Relaxed structures from a DFT study of K on Al's site in YAl3N4 (Cm)

They can include metastable forms and reference structures, such as a clean host or a free molecule. Learned potentials proposed many of the starting structures, and made any amorphous part.

A periodic cell (Al26KN36Y9, charge +4), relaxed in HSE06 with forces of up to 0.13 eV/Å left:
72
Lattice="0 -9.8123 0 9.1326 0 5.0285 -8.6343 -4.9061 5.0669" pbc="T T T"
Y 0.035 -6.418 0.068
N 0.125 -8.198 1.187
N 0.135 -1.557 1.234
N 0.191 -4.729 1.542
Al 1.829 -8.229 1.995
Al 1.9 -1.587 1.954
Al 2.016 -4.972 2.051
Al -1.402 -1.579 2.345
Al -1.323 -8.198 2.404
Al -1.47 -4.976 2.413
Al 4.43 -9.777 2.674
Al 0.433 -3.429 3.312
N -1.266 -9.832 3.366
N -1.247 -6.574 3.422
N 4.74 -4.887 3.376
N -1.414 -3.286 3.372
N 4.598 -1.673 3.446
N 4.572 -8.084 3.536
N 1.249 -8.303 3.788
N 1.209 -1.754 3.751
N -4.59 -9.813 3.941
N 1.388 -4.964 3.898
N -4.716 -3.284 3.945
N 6.807 -9.76 4.004
N 7.176 -6.476 4.039
N -4.43 -6.564 4.092
Al 0.36 -9.91 4.276
Al 0.447 -6.644 4.357
Al -5.452 -8.183 4.48
Al 6.293 -4.821 4.503
Al 6.154 -1.743 4.506
Al -5.475 -11.335 4.579
Al 6.12 -7.984 4.628
Al -5.474 -5.084 4.597
Y -2.688 -9.743 4.997
Y 3.038 -1.73 5.021
Y 3.007 -8.182 5.136
Y 3.297 -4.973 5.052
Y -2.803 -3.311 5.061
Y -2.487 -6.412 5.238
N 3.328 -9.899 6.335
N 0.361 -6.785 6.298
K 0.371 -3.904 6.281
N -2.597 -11.484 6.352
N -2.49 -8.127 6.393
N 3.453 -6.558 6.448
N 3.449 -3.313 6.369
N 6.022 -1.631 6.448
N -5.8 -11.478 6.489
N 0.113 -9.886 6.541
N -5.792 -8.19 6.473
N 6.029 -8.181 6.533
N -5.719 -4.903 6.525
N 6.023 -4.923 6.457
N -2.415 -4.744 6.897
Al 5.028 -9.823 7.082
Al -0.728 -8.125 7.084
Al 5.185 -3.272 7.054
Al 5.11 -6.574 7.21
Al -1.177 -10.955 7.34
Al -4.099 -11.444 7.517
Al 1.92 -9.871 7.53
Al -4.046 -8.166 7.464
Al 1.923 -6.602 7.467
N -1.509 -4.692 7.783
Al 2.732 -3.303 8.012
N 2.061 -8.217 8.49
N 2.055 -11.473 8.582
N 2.095 -4.981 8.557
N -1.406 -8.131 9
Y 0.342 -4.877 9.879
Y 0.543 -8.156 10.061

A periodic cell (Al26KN36Y9, charge +3, net moment 1 μB), relaxed in HSE06 with forces of up to 0.37 eV/Å left:
72
Lattice="0 -9.8123 0 9.1326 0 5.0285 -8.6343 -4.9061 5.0669" pbc="T T T"
Y 0.034 -6.424 0.079
N 0.118 -8.212 1.177
N 0.132 -1.535 1.225
N 0.189 -4.724 1.549
Al 1.903 -1.568 1.945
Al 1.833 -8.246 1.981
Al 2.018 -4.973 2.046
Al -1.406 -1.585 2.343
Al -1.327 -8.206 2.403
Al -1.474 -4.98 2.424
Al 4.526 -9.766 2.638
Al 0.44 -3.426 3.31
N -1.258 -9.84 3.37
N -1.235 -6.578 3.42
N 4.732 -4.88 3.391
N -1.403 -3.288 3.373
N 4.602 -1.673 3.44
N 4.56 -8.073 3.542
N 1.213 -1.753 3.744
N 1.245 -8.31 3.773
N -4.599 -9.813 3.948
N 1.393 -4.969 3.89
N -4.734 -3.285 3.941
N 6.764 -9.737 4.057
N -4.441 -6.564 4.099
N 7.174 -6.462 4.057
Al 0.364 -9.914 4.286
Al 0.45 -6.653 4.349
Al -5.457 -8.178 4.484
Al 6.294 -4.815 4.509
Al 6.177 -1.701 4.486
Al -5.48 -11.341 4.577
Al 6.127 -8.018 4.623
Al -5.481 -5.08 4.601
Y -2.686 -9.746 4.998
Y -8.588 -8.144 5.04
Y 3.051 -1.725 5.008
Y -2.809 -13.116 5.087
Y 3.004 -8.177 5.127
Y 3.292 -4.976 5.063
Y -2.486 -6.416 5.253
N 3.326 -9.899 6.337
N 0.387 -6.824 6.285
K 0.355 -3.952 6.259
N -2.615 -11.453 6.362
N -2.488 -8.148 6.406
N 3.441 -3.306 6.37
N -5.803 -11.478 6.486
N 0.113 -9.913 6.54
N -5.793 -8.188 6.476
N 3.453 -6.564 6.452
N -5.706 -4.901 6.525
N 6.017 -4.919 6.47
N 6.015 -1.631 6.456
N 6.019 -8.176 6.558
N -2.397 -4.741 6.801
Al 5.03 -9.822 7.086
Al -0.729 -8.135 7.088
Al 5.18 -3.265 7.06
Al 5.109 -6.58 7.22
Al -1.181 -10.983 7.349
Al -4.102 -11.443 7.535
Al 1.915 -9.881 7.528
Al -4.041 -8.165 7.476
Al 1.923 -6.617 7.469
N -1.458 -4.574 7.798
Al 2.714 -3.313 8.006
N 2.059 -8.232 8.493
N 2.089 -4.991 8.546
N 2.045 -11.481 8.583
N -1.399 -8.13 9
Y 0.297 -4.868 9.833

A periodic cell (Al26KN36Y9, charge +2), relaxed in HSE06 with forces of up to 0.26 eV/Å left:
72
Lattice="0 -9.8123 0 9.1326 0 5.0285 -8.6343 -4.9061 5.0669" pbc="T T T"
Y 0.041 -6.416 0.094
N 0.111 -8.216 1.172
N 0.131 -1.53 1.206
N 0.188 -4.715 1.564
Al 1.897 -1.567 1.934
Al 1.827 -8.265 1.975
Al 2.016 -4.973 2.052
Al -1.403 -1.581 2.328
Al -1.343 -8.206 2.39
Al -1.481 -4.979 2.437
Al 4.596 -9.756 2.598
Al 0.439 -3.436 3.318
N -1.249 -9.842 3.365
N -1.235 -6.582 3.428
N 4.708 -4.872 3.405
N -1.398 -3.282 3.369
N 4.61 -1.662 3.423
N 4.561 -8.069 3.508
N 1.222 -1.763 3.738
N 1.256 -8.325 3.778
N -4.594 -9.816 3.947
N 1.392 -4.986 3.896
N -4.737 -3.283 3.942
N 6.775 -9.735 4.119
N -4.454 -6.57 4.097
N 7.177 -6.408 4.105
Al 0.368 -9.928 4.287
Al 0.446 -6.678 4.357
Al -5.455 -8.182 4.485
Al 6.286 -4.801 4.516
Al 6.201 -1.676 4.459
Al -5.479 -11.344 4.573
Al 6.167 -8.031 4.55
Al -5.478 -5.083 4.597
Y -2.675 -9.734 4.997
Y 3.07 -1.719 4.991
Y -2.802 -13.104 5.101
Y 3.042 -8.194 5.103
Y 3.282 -4.973 5.078
Y -2.486 -6.383 5.292
N 3.319 -9.904 6.341
N 0.387 -6.872 6.293
K 0.326 -4.05 6.276
N -2.646 -11.425 6.364
N -2.499 -8.149 6.409
N 3.449 -6.581 6.443
N 3.444 -3.294 6.367
N -5.82 -11.477 6.482
N -5.795 -8.193 6.478
N -5.714 -4.907 6.517
N 6.006 -4.909 6.488
N 6.012 -1.628 6.457
N 0.093 -9.965 6.552
N 6.011 -8.162 6.554
N -2.312 -4.757 6.78
Al 5.036 -9.813 7.075
Al -0.75 -8.171 7.099
Al 5.181 -3.255 7.067
Al 5.106 -6.585 7.221
Al -1.181 -11.098 7.373
Al -4.117 -11.432 7.529
Al 1.898 -9.895 7.52
Al -4.042 -8.162 7.478
Al 1.925 -6.646 7.465
N -1.492 -14.062 7.873
Al 2.711 -3.316 8
N 2.054 -8.251 8.502
N 2.103 -5.002 8.519
N 2.042 -11.488 8.585
N -1.407 -8.133 9.002
Y 0.284 -4.861 9.783
Y 0.53 -8.149 10.068

A periodic cell (Al26KN36Y9, charge +1, net moment 1 μB), relaxed in HSE06 with forces of up to 0.12 eV/Å left:
72
Lattice="0 -9.8123 0 9.1326 0 5.0285 -8.6343 -4.9061 5.0669" pbc="T T T"
Y 0.004 -6.518 0.004
N 0.097 -8.257 1.194
N 0.103 -1.56 1.209
N 0.121 -4.909 1.412
Al 1.826 -8.218 1.97
Al 1.84 -1.599 1.965
Al 1.84 -4.908 2.107
Al -1.324 -8.186 2.431
Al -1.34 -1.629 2.418
Al -1.357 -4.92 2.512
Al 4.393 -9.802 2.672
N -1.245 -9.822 3.393
N 4.7 -4.907 3.427
N 4.468 -8.074 3.535
N -1.297 -6.565 3.537
N -1.308 -3.258 3.532
N 4.503 -1.74 3.492
N 1.239 -8.238 3.752
N 1.264 -1.588 3.767
N -4.562 -9.808 3.959
N 1.284 -4.895 4.007
N -4.583 -3.281 4.038
N -4.538 -6.527 4.068
Al 0.38 -9.821 4.33
Al 0.424 -3.172 4.287
Al 6.128 -8.085 4.426
Al 0.415 -6.661 4.389
Al 6.329 -4.897 4.44
Al 6.16 -1.732 4.385
Al -5.449 -11.413 4.544
Al -5.45 -8.191 4.525
Al -5.54 -4.923 4.505
Y -2.666 -9.82 5.032
Y 3.037 -11.498 5.111
Y -8.617 -8.205 5.072
Y 3.262 -4.915 5.099
Y 2.966 -8.132 5.154
Y -2.681 -6.414 5.325
Y -2.737 -3.408 5.288
N 0.494 -12.508 6.308
N 0.527 -7.058 6.301
N -2.603 -11.49 6.4
N 3.378 -9.823 6.368
N -2.549 -8.163 6.405
N 3.497 -3.289 6.435
N 6.079 -1.625 6.442
N -5.847 -11.435 6.509
N 0.146 -9.874 6.473
N -5.838 -8.194 6.501
N 6.08 -8.19 6.461
N 3.489 -6.522 6.465
N -5.766 -4.905 6.496
N 6.094 -4.908 6.503
K -0.137 -4.828 6.782
Al -0.875 -11.359 7.137
Al 5.095 -9.809 7.088
Al -0.754 -8.24 7.08
N -2.478 -4.888 7.134
Al 5.17 -6.544 7.189
Al 5.18 -3.272 7.168
Al -4.138 -11.43 7.523
Al 1.945 -9.819 7.542
Al -4.112 -8.211 7.503
Al 2.005 -6.653 7.534
Al 2.137 -12.986 7.624
N 1.933 -4.901 8.51
N 2.082 -11.399 8.576
N 2.075 -8.222 8.561
N -1.923 -4.896 8.623
N -1.434 -11.458 8.981
N -1.402 -8.171 8.959
Y 0.16 -4.908 9.898

A periodic cell (Al26KN36Y9), relaxed in HSE06 with forces of up to 0.23 eV/Å left:
72
Lattice="0 -9.8123 0 9.1326 0 5.0285 -8.6343 -4.9061 5.0669" pbc="T T T"
N 0.12 -8.186 1.294
N 0.174 -4.919 1.327
N 0.129 -1.654 1.314
Al 1.83 -8.193 2.041
Al 1.847 -1.642 2.036
Al 1.879 -4.918 2.07
Al -1.334 -1.649 2.448
Al -1.323 -8.178 2.457
Al -1.296 -4.926 2.453
N -1.229 -9.827 3.432
N -1.186 -6.549 3.432
N 4.721 -4.911 3.424
N -1.195 -3.289 3.425
N 4.648 -8.171 3.495
N 4.683 -1.644 3.455
N 1.282 -8.233 3.845
N 1.306 -4.913 3.935
N -4.698 -3.261 3.93
N 1.298 -1.616 3.868
N -4.592 -9.81 3.997
N -4.637 -6.555 3.969
Al 0.448 -3.242 4.328
Al 0.398 -9.823 4.402
Al 0.431 -6.612 4.44
Al -5.501 -11.42 4.512
N 6.962 -9.812 4.471
Al -5.499 -8.184 4.498
Al -5.493 -4.926 4.502
Al 6.325 -4.901 4.457
Al 6.192 -8.088 4.606
Al 6.223 -1.736 4.573
Y -2.765 -13.048 4.986
Y 3.163 -11.435 5.033
Y -2.705 -6.539 5.042
Y 3.226 -4.899 5.031
Y -2.676 -9.815 5.083
Y 3.102 -8.168 5.075
Y -8.603 -4.923 5.067
N -2.93 -4.865 6.226
N 0.414 -12.67 6.342
N 0.395 -6.893 6.34
N 3.448 -3.258 6.333
N -2.557 -11.473 6.415
N 3.375 -9.813 6.388
N -2.523 -8.166 6.416
N 3.434 -6.523 6.37
N -5.805 -11.463 6.519
N 0.136 -9.853 6.499
N -5.798 -8.181 6.52
N -5.922 -4.914 6.491
N 6.07 -4.909 6.505
N 6.025 -8.152 6.582
N 6.028 -1.663 6.566
Al -0.872 -11.359 7.144
Al -0.778 -8.196 7.083
Al 5.098 -3.289 7.126
Al 5.066 -9.809 7.154
Al 5.086 -6.527 7.154
K -0.703 -4.819 7.254
Al -4.043 -11.47 7.525
Al 1.906 -9.81 7.509
Al -4.02 -8.171 7.513
Al 1.94 -6.604 7.455
Al -4.169 -4.897 7.5
Al 2.096 -3.215 7.552
N 1.99 -4.904 8.435
N 2.042 -11.416 8.519
N 2.038 -8.197 8.51
N -1.435 -11.468 9.02
N -1.417 -8.168 9.009
Y 0.508 -11.449 10.078
Y 0.516 -8.198 10.077

A periodic cell (Al26KN36Y9, charge -1, net moment 1 μB), relaxed in HSE06 with forces of up to 0.29 eV/Å left:
72
Lattice="0 -9.8123 0 9.1326 0 5.0285 -8.6343 -4.9061 5.0669" pbc="T T T"
N 0.111 -8.176 1.306
N 0.168 -4.917 1.332
N 0.118 -1.663 1.328
Al 1.822 -8.202 2.037
Al 1.837 -1.633 2.035
Al 1.874 -4.918 2.071
Al -1.347 -8.184 2.447
Al -1.359 -1.646 2.439
Al -1.298 -4.926 2.463
N -1.227 -9.828 3.441
N -1.185 -6.551 3.44
N 4.717 -4.914 3.426
N -1.194 -3.288 3.436
N 4.655 -8.183 3.493
N 4.689 -1.64 3.454
N 1.296 -8.236 3.847
N -4.73 -13.073 3.928
N 1.298 -4.912 3.941
N 1.311 -1.61 3.874
N -4.6 -9.811 4.01
N -4.67 -6.559 3.965
Al 0.449 -3.226 4.333
Al 0.404 -9.821 4.405
N 7.06 -9.811 4.383
Al 0.432 -6.629 4.442
Al -5.516 -11.419 4.518
Al -5.515 -8.189 4.506
Al -5.515 -4.926 4.515
Al 6.323 -4.9 4.462
Al 6.254 -8.197 4.586
Al 6.283 -1.629 4.551
Y -2.793 -13.036 4.965
Y 3.187 -11.43 5.035
Y -2.734 -6.559 5.019
Y 3.222 -4.905 5.032
Y 9.109 -0.019 5.015
Y -2.678 -9.825 5.089
Y 3.123 -8.171 5.074
N -2.985 -4.873 6.161
N 0.422 -12.642 6.342
N 0.406 -6.929 6.337
N 3.429 -3.264 6.332
N -2.558 -11.484 6.417
N 3.37 -9.813 6.4
N -2.527 -8.17 6.414
N 3.42 -6.522 6.369
N -5.808 -11.463 6.524
N 0.128 -9.858 6.497
N -5.801 -8.182 6.528
N -5.925 -4.915 6.501
N 6.061 -4.909 6.523
N 6.001 -8.141 6.613
N 6.001 -1.677 6.596
Al -0.787 -8.197 7.098
Al 5.072 -6.535 7.15
K -0.705 -4.814 7.11
Al 5.081 -3.283 7.124
Al -0.877 -11.364 7.159
Al 5.072 -9.812 7.161
Al -4.035 -11.484 7.541
Al 1.892 -9.811 7.507
Al -4.011 -8.165 7.527
Al 1.933 -6.605 7.462
Al -4.151 -4.902 7.504
Al 2.08 -3.218 7.556
N 1.979 -4.908 8.426
N 2.03 -11.413 8.524
N 2.027 -8.205 8.516
N -1.444 -11.46 9.023
N -1.425 -8.174 9.007
Y 0.492 -11.45 10.082
Y 0.5 -8.191 10.08

A periodic cell (Al26KN36Y9, charge -2), relaxed in HSE06:
72
Lattice="0 -9.8123 0 9.1326 0 5.0285 -8.6343 -4.9061 5.0669" pbc="T T T"
N 0.11 -8.164 1.305
N 0.176 -4.906 1.318
N 0.111 -1.651 1.305
Al 1.824 -8.19 2.031
Al 1.824 -1.621 2.031
Al 1.878 -4.905 2.073
Al -1.342 -1.646 2.45
Al -1.343 -8.171 2.451
Al -1.278 -4.908 2.465
Al 4.454 -0.004 2.454
N -1.234 -9.815 3.445
N -1.17 -6.535 3.441
N 4.725 -4.909 3.419
N -1.17 -3.28 3.44
N 4.654 -8.178 3.495
N 4.652 -1.641 3.498
N 1.297 -8.224 3.838
N 1.297 -1.584 3.838
N 1.321 -4.904 3.929
N -4.67 -13.071 3.961
N -4.592 -9.812 4.013
N -4.674 -6.554 3.96
Al 0.403 -9.811 4.405
N 7.029 -9.811 4.442
Al 0.452 -6.605 4.439
Al 6.337 -4.906 4.445
Al 0.451 -3.206 4.438
Al -5.507 -11.437 4.5
Al -5.508 -8.189 4.501
Al -5.513 -4.906 4.508
Al 6.254 -8.179 4.591
Al 6.254 -1.631 4.592
Y -2.74 -6.569 5.001
Y 3.232 -4.908 5.032
Y -2.736 -3.253 5.005
Y 3.115 -11.458 5.074
Y -2.672 -9.813 5.108
Y 3.117 -8.171 5.073
N -3.026 -4.911 6.173
N 0.431 -12.705 6.326
N 0.434 -6.923 6.326
N -2.53 -11.481 6.422
N 3.374 -9.814 6.399
N -2.53 -8.148 6.423
N 3.432 -6.528 6.364
N 3.433 -3.29 6.365
N -5.799 -11.455 6.521
N 0.115 -9.813 6.502
N -5.797 -8.169 6.52
N -5.936 -4.905 6.499
N 6.073 -4.908 6.526
N 6.003 -8.131 6.624
N 6.003 -1.683 6.623
Al -0.774 -11.432 7.085
Al -0.774 -8.194 7.084
Al 5.077 -9.813 7.162
Al 5.079 -6.527 7.15
K -0.768 -4.909 7.167
Al 5.081 -3.287 7.151
Al -4.016 -11.481 7.536
Al 1.884 -9.816 7.501
Al -4.015 -8.149 7.537
Al 1.944 -6.594 7.462
Al 1.943 -3.226 7.461
N 1.987 -4.91 8.434
N 2.035 -11.427 8.511
N 2.034 -8.207 8.511
N -1.431 -11.466 9.013
N -1.433 -8.156 9.013
Y 0.499 -11.445 10.067
Y 0.497 -8.18 10.067
Y 0.467 -4.908 10.072

A periodic cell (Al26KN36Y9, charge -1, net moment 1 μB), relaxed in HSE06 with forces of up to 0.14 eV/Å left:
72
Lattice="0 -9.8123 0 9.1326 0 5.0285 -8.6343 -4.9061 5.0669" pbc="T T T"
N 0.12 -8.175 1.292
N 0.182 -4.907 1.314
N 0.12 -1.639 1.291
Al 1.832 -8.182 2.034
Al 1.833 -1.63 2.034
Al 1.881 -4.906 2.073
Al 4.439 -0.005 2.446
Al -1.318 -8.168 2.461
Al -1.278 -4.909 2.454
Al -1.318 -1.649 2.46
N -1.232 -9.815 3.437
N -1.171 -6.533 3.429
N 4.728 -4.91 3.418
N -1.172 -3.282 3.429
N 4.651 -8.171 3.493
N 4.649 -1.65 3.494
N 1.283 -8.219 3.835
N 1.283 -1.591 3.835
N 1.328 -4.905 3.926
N -4.588 -9.813 3.997
N -4.643 -6.553 3.963
N -4.639 -3.26 3.963
Al 0.399 -9.811 4.404
Al 0.448 -6.589 4.439
Al 6.338 -4.907 4.442
Al 0.448 -3.223 4.438
Al -5.494 -11.44 4.493
N 6.932 -9.813 4.519
Al -5.494 -8.187 4.494
Al -5.489 -4.907 4.499
Al 6.196 -8.074 4.608
Al 6.195 -1.74 4.607
Y -2.71 -6.561 5.023
Y 3.238 -4.908 5.034
Y -2.707 -3.265 5.027
Y 3.096 -11.457 5.07
Y -2.673 -9.812 5.099
Y 3.098 -8.171 5.069
Y -8.607 -4.908 5.052
N -2.973 -4.913 6.23
N 0.409 -12.739 6.333
N 0.412 -6.89 6.333
N -2.529 -11.475 6.422
N 3.379 -9.814 6.387
N -2.528 -8.157 6.423
N 3.443 -6.534 6.364
N 3.444 -3.282 6.364
N -5.798 -11.456 6.513
N 0.127 -9.814 6.5
N -5.798 -8.17 6.512
N -5.931 -4.906 6.491
N 6.077 -4.908 6.509
N 6.027 -8.146 6.591
N 6.028 -1.667 6.591
Al -0.771 -11.432 7.073
Al -0.77 -8.196 7.072
Al 5.07 -9.813 7.157
Al 5.09 -6.523 7.153
Al 5.091 -3.292 7.153
K -0.768 -4.91 7.313
Al -4.025 -11.472 7.52
Al 1.897 -9.816 7.501
Al -4.025 -8.16 7.52
Al 1.949 -6.596 7.456
Al 1.948 -3.225 7.454
N 2 -4.91 8.441
N 2.044 -11.431 8.504
N 2.044 -8.203 8.505
N -1.423 -11.47 9.013
N -1.424 -8.154 9.012
Y 0.516 -11.441 10.066
Y 0.514 -8.184 10.065

A periodic cell (Al26KN36Y9, charge +4), relaxed in DD-RSH-CAM with forces of up to 0.17 eV/Å left:
72
Lattice="0 -9.8123 0 9.1326 0 5.0285 -8.6343 -4.9061 5.0669" pbc="T T T"
Y 0.036 -6.426 0.065
N 0.122 -8.198 1.187
N 0.134 -1.56 1.237
N 0.187 -4.736 1.539
Al 1.9 -1.591 1.949
Al 1.827 -8.227 1.988
Al 2.008 -4.973 2.046
Al -1.403 -1.581 2.341
Al -1.325 -8.199 2.4
Al -1.466 -4.981 2.414
Al 4.425 -9.78 2.675
Al 0.434 -3.425 3.318
N -1.262 -9.835 3.36
N -1.246 -6.58 3.426
N 4.741 -4.885 3.382
N -1.408 -3.289 3.369
N 4.572 -8.087 3.536
N 4.598 -1.673 3.452
N 1.216 -1.751 3.744
N 1.252 -8.3 3.78
N -4.586 -9.809 3.949
N 1.384 -4.965 3.892
N -4.718 -3.282 3.942
N 6.819 -9.756 3.99
N 7.171 -6.476 4.041
N -4.437 -6.564 4.089
Al 0.368 -9.908 4.248
Al 0.446 -6.648 4.358
Al -5.454 -8.182 4.485
Al 6.29 -4.822 4.505
Al 6.156 -1.735 4.501
Al -5.475 -11.33 4.583
Al 6.119 -7.989 4.624
Al -5.478 -5.084 4.596
Y -2.679 -9.747 4.997
Y 3.292 -4.97 5.05
Y 3.041 -1.727 5.026
Y 3.007 -8.176 5.136
Y -2.803 -3.308 5.056
Y -2.501 -6.405 5.228
N 3.328 -9.894 6.339
N 0.374 -6.794 6.301
K 0.381 -3.929 6.291
N -2.604 -11.482 6.354
N -2.492 -8.12 6.388
N 3.453 -6.554 6.445
N 3.455 -3.312 6.372
N 6.022 -1.628 6.447
N -5.797 -11.475 6.493
N -5.788 -8.191 6.479
N 6.025 -8.182 6.532
N -5.722 -4.905 6.525
N 6.026 -4.924 6.461
N 0.108 -9.884 6.566
N -2.43 -4.749 6.901
Al 5.189 -3.273 7.049
Al 5.026 -9.823 7.088
Al -0.731 -8.127 7.08
Al 5.105 -6.574 7.207
Al -1.187 -10.954 7.344
Al -4.099 -11.443 7.522
Al 1.926 -9.867 7.537
Al -4.04 -8.167 7.469
Al 1.935 -6.606 7.473
N -1.524 -4.693 7.77
Al 2.737 -3.299 8.012
N 2.066 -8.216 8.497
N 2.065 -11.469 8.587
N 2.095 -4.976 8.558
N -1.411 -8.128 9
Y 0.349 -4.88 9.886
Y 0.539 -8.152 10.06

A periodic cell (Al26KN36Y9, charge +3, net moment 1 μB), relaxed in DD-RSH-CAM:
72
Lattice="0 -9.8123 0 9.1326 0 5.0285 -8.6343 -4.9061 5.0669" pbc="T T T"
Y 0.033 -6.427 0.071
N 0.116 -8.21 1.175
N 0.131 -1.545 1.222
N 0.189 -4.73 1.539
Al 1.901 -1.578 1.942
Al 1.829 -8.246 1.979
Al 2.009 -4.974 2.044
Al -1.403 -1.583 2.337
Al -1.328 -8.199 2.398
Al -1.465 -4.975 2.425
Al 4.513 -9.766 2.639
Al 0.438 -3.428 3.316
N -1.258 -9.837 3.361
N -1.236 -6.576 3.422
N 4.73 -4.879 3.4
N -1.398 -3.286 3.374
N 4.596 -1.672 3.448
N 4.556 -8.072 3.544
N 1.222 -1.754 3.738
N 1.249 -8.311 3.77
N 1.39 -4.971 3.887
N -4.727 -3.287 3.946
N -4.592 -9.814 3.951
N 6.775 -9.737 4.036
N -4.45 -6.568 4.092
N 7.168 -6.462 4.061
Al 0.368 -9.915 4.246
Al 0.446 -6.66 4.35
Al -5.455 -8.185 4.487
Al 6.29 -4.816 4.514
Al 6.175 -1.695 4.48
Al -5.475 -11.339 4.583
Al 6.126 -8.025 4.615
Al -5.484 -5.083 4.6
Y -2.68 -9.745 4.995
Y 3.052 -1.722 5.014
Y -2.802 -13.112 5.093
Y 3.003 -8.177 5.128
Y 3.286 -4.97 5.061
Y -2.506 -6.416 5.249
N 3.326 -9.893 6.34
N 0.399 -6.832 6.287
K 0.365 -3.964 6.274
N -2.617 -11.449 6.367
N -2.489 -8.146 6.402
N 3.455 -6.559 6.445
N 3.45 -3.304 6.373
N -5.803 -11.476 6.491
N -5.789 -8.193 6.478
N -5.718 -4.906 6.523
N 6.023 -4.917 6.475
N 6.017 -1.628 6.458
N 0.109 -9.904 6.571
N 6.018 -8.175 6.552
N -2.425 -4.753 6.805
Al 5.026 -9.821 7.089
Al -0.731 -8.136 7.085
Al 5.185 -3.266 7.058
Al 5.105 -6.578 7.214
Al -1.188 -10.975 7.358
Al -4.101 -11.44 7.537
Al 1.922 -9.875 7.535
Al -4.034 -8.164 7.482
Al 1.937 -6.618 7.47
N -1.479 -4.586 7.778
Al 2.73 -3.305 8.012
N 2.065 -8.225 8.5
N 2.091 -4.983 8.548
N 2.061 -11.473 8.591
N -1.406 -8.128 9.004
Y 0.303 -4.874 9.839
Y 0.538 -8.148 10.062

A periodic cell (Al26KN36Y9, charge +2), relaxed in DD-RSH-CAM with forces of up to 0.13 eV/Å left:
72
Lattice="0 -9.8123 0 9.1326 0 5.0285 -8.6343 -4.9061 5.0669" pbc="T T T"
Y 0.035 -6.427 0.08
N 0.11 -8.214 1.175
N 0.13 -1.551 1.211
N 0.184 -4.731 1.55
Al 1.9 -1.578 1.927
Al 1.829 -8.26 1.969
Al 2.004 -4.975 2.046
Al -1.407 -1.589 2.322
Al -1.352 -8.202 2.38
Al -1.471 -4.984 2.437
Al 4.582 -9.762 2.593
N -1.245 -9.845 3.348
Al 0.442 -3.432 3.332
N -1.234 -6.587 3.437
N 4.71 -4.876 3.413
N -1.388 -3.29 3.373
N 4.607 -1.669 3.428
N 4.551 -8.076 3.502
N 1.23 -1.757 3.728
N 1.263 -8.318 3.77
N -4.587 -9.81 3.949
N 1.387 -4.981 3.89
N -4.734 -3.281 3.943
N 6.782 -9.766 4.124
N -4.456 -6.568 4.092
N 7.172 -6.411 4.095
Al 0.38 -9.921 4.225
Al 0.443 -6.681 4.359
Al -5.451 -8.181 4.488
Al 6.175 -8.054 4.503
Al 6.283 -4.811 4.528
Al 6.199 -1.688 4.459
Al -5.474 -11.337 4.575
Al -5.481 -5.081 4.595
Y -2.665 -9.727 4.988
Y 3.071 -1.715 5
Y -2.801 -13.093 5.106
Y 3.047 -8.189 5.106
Y 3.272 -4.968 5.077
Y -2.494 -6.382 5.296
N 3.322 -9.897 6.344
N 0.404 -6.871 6.296
K 0.303 -4.075 6.307
N -2.642 -11.413 6.367
N -2.498 -8.146 6.408
N 3.452 -6.573 6.44
N 3.449 -3.293 6.37
N -5.814 -11.471 6.481
N -5.791 -8.199 6.478
N 6.012 -8.163 6.544
N -5.729 -4.913 6.512
N 6.013 -4.909 6.496
N 6.011 -1.636 6.461
N 0.095 -9.936 6.593
N -2.337 -4.748 6.789
Al 5.039 -9.812 7.074
Al -0.746 -8.164 7.095
Al 5.182 -3.26 7.065
Al 5.107 -6.589 7.212
Al -1.194 -11.04 7.376
Al -4.115 -11.432 7.531
Al 1.909 -9.885 7.531
Al -4.036 -8.169 7.486
Al 1.941 -6.644 7.471
N -1.549 -14.046 7.899
Al 2.722 -3.31 8.004
N 2.065 -8.241 8.509
N 2.101 -4.994 8.523
N 2.059 -11.479 8.59
N -1.414 -8.144 9.005
Y 0.288 -4.874 9.803
Y 0.526 -8.159 10.062

A periodic cell (Al26KN36Y9, charge +1, net moment 1 μB), relaxed in DD-RSH-CAM with forces of up to 0.11 eV/Å left:
72
Lattice="0 -9.8123 0 9.1326 0 5.0285 -8.6343 -4.9061 5.0669" pbc="T T T"
N 0.095 -8.255 1.197
N 0.104 -1.563 1.214
N 0.119 -4.91 1.403
Al 1.822 -8.217 1.975
Al 1.838 -1.599 1.971
Al 1.835 -4.909 2.1
Al -1.324 -8.188 2.433
Al -1.342 -1.629 2.416
Al -1.354 -4.924 2.508
Al 4.396 -9.802 2.67
N -1.242 -9.825 3.393
N 4.701 -4.906 3.428
N 4.469 -8.073 3.532
N -1.287 -6.566 3.536
N -1.303 -3.262 3.527
N 4.505 -1.74 3.491
N 1.239 -8.239 3.755
N 1.264 -1.591 3.774
N -4.563 -9.807 3.96
N 1.286 -4.893 3.998
N -4.584 -3.279 4.038
N -4.538 -6.525 4.069
Al 0.38 -9.822 4.326
Al 0.425 -3.176 4.28
Al 6.126 -8.085 4.419
Al 0.419 -6.66 4.393
Al 6.328 -4.896 4.435
Al 6.161 -1.73 4.376
Al -5.451 -11.411 4.543
Al -5.451 -8.19 4.524
Al -5.537 -4.923 4.508
Y -2.666 -9.811 5.033
Y 3.042 -11.497 5.11
Y -8.632 -11.426 5.067
Y -8.619 -8.201 5.069
Y 3.259 -4.923 5.096
Y 2.969 -8.13 5.152
Y -2.675 -6.419 5.32
Y -2.733 -3.404 5.284
N 0.49 -12.519 6.307
N 0.531 -7.051 6.301
N -2.606 -11.486 6.397
N 3.373 -9.823 6.369
N -2.55 -8.161 6.405
N 3.496 -3.292 6.43
N 6.075 -1.624 6.446
N -5.847 -11.434 6.51
N 0.133 -9.868 6.488
N -5.839 -8.194 6.503
N 6.077 -8.191 6.463
N 3.487 -6.523 6.465
N -5.771 -4.904 6.501
N 6.092 -4.909 6.51
K -0.14 -4.825 6.805
Al -0.88 -11.351 7.134
Al 5.089 -9.808 7.089
Al -0.75 -8.241 7.075
N -2.484 -4.886 7.131
Al 5.164 -6.545 7.187
Al 5.175 -3.273 7.163
Al -4.136 -11.428 7.524
Al 1.947 -9.819 7.544
Al -4.11 -8.21 7.504
Al 2.006 -6.657 7.53
Al 2.153 -12.991 7.631
N 1.94 -4.902 8.515
N 2.086 -11.402 8.574
N 2.078 -8.222 8.561
N -1.931 -4.894 8.625
N -1.435 -11.458 8.978
N -1.402 -8.169 8.959
Y 0.171 -4.913 9.905
